{"formula": "ordered Li2SiSe0.5S2.5", "sg": "P1", "xc": "PBEsol+D3(BJ)", "remark": "doubtful: it includes the strain energy of another functional's geometry", "energy of mixing from Li2SiSe3 and Li2SiS3 in the Cc structure [meV/atom]": -2.297}